EAM (force field) run on FePd4Co3Pt (Cm, monoclinic) finished: Hill shear modulus = 62.81 GPa, polycrystalline Young's modulus (Hill) = 170.7 GPa, Γ-point frequency of the computational cell's topmost phonon branch = 245.4 cm^-1, mixing energy relative to FePd4Pt4 and FePd4Co4 in the C2/m structure = -19.08 meV per atom, Poisson's ratio (Hill) = 0.359, polycrystalline longitudinal elastic wave velocity v_l = 4.904 km s⁻¹
r²SCAN+SOC run on (11-20)-oriented CaYPt4Sn2 surface (P-6m2, hexagonal), 11.3 Å slab finished: computed E_gap = 0.00 eV
r²SCAN+rVV10 run on Ba3Ga2Si4 (C2/m, monoclinic), substitutional Sn impurity at the Ga site (Sn_Ga), substitution level 1/6 finished: ΔE_sub = 0.50 eV
TM run on MoWCo3Pt4 (Cm, monoclinic) finished: computed E_gap = 0.00 eV